First-principles data

* trigonal Ca2MgO3 (space group P-3m1), (11-20) slab, 9.7 Å slab: DFT (r2SCAN) surface energy 1.60 J/m2
* orthorhombic Hf2ZrNi (space group Pnma), (1 0 0) slab, 8.8 Å slab: DFT-PBEsol surface energy 1.98 J/m2